Formula	Symmetry	Method	Remark	ΔH_mix relative to Si₃C₂Sn (P3m1) and Si₃C₂Ge (P3m1) [meV/atom]
Si₆C₄SnGe	No. 8	rSCAN	doubtful: it includes the strain energy of another functional's geometry	3.341